Simulation summary

Q: What does HSE06 give for GaAlPAs (space group Pmm2) (+2.25% biaxial strain in the (100) plane)?
A: The calculated E$_g$^dir is 2.035 eV.

Task: estimate the M06-SX result for PbMg2Se3 (space group P21/m).
Answer: calculated E$_g$^dir 2.519 eV

Q: What does LDA give for trigonal InAlSbAs (space group P3m1) (remark: doubtful: the gap is so narrow that the bands may be crossed or inverted)?
A: The calculated E$_g$^dir is 0.035 eV.

Task: estimate the HSE06 result for CdZn5Se4Te2 (space group P31m) (on the lattice of MgZn5Se4Te2).
Answer: calculated E$_g$^dir 1.928 eV

Q: What does HSE12s give for cubic Mg$_4$SiGeO$_8$ (space group F$\bar{4}$3m) (+1.5% biaxial strain in the (001) plane, other dimensions held)?
A: The calculated E$_g$^dir is 6.134 eV.

Q: What does r²SCAN+D3(BJ) give for rhombohedral LaClAt$_2$ (space group R3m) (+1% biaxial strain in the (0001) plane)?
A: The calculated E$_g$^dir is 2.346 eV.

Task: estimate the PBEsol result for orthorhombic Cd$_3$MgS$_2$Te$_2$ (space group Pmm2) (-1.6% biaxial strain in the (100) plane).
Answer: calculated E$_g$^dir 0.731 eV

Q: What does B3PW91 give for orthorhombic RuGa$_2$ (space group Fddd) (+1% biaxial strain in the (001) plane)?
A: The calculated E$_g$^dir is 1.880 eV.